AM05 predicts that a neutral N vacancy (site 2 of 6) in AlB2N3 (Pm) (48 atoms per supercell) has a net μ_spin per cell of 0.996 μ_B and a maximum site-projected spin moment of 0.145 μ_B.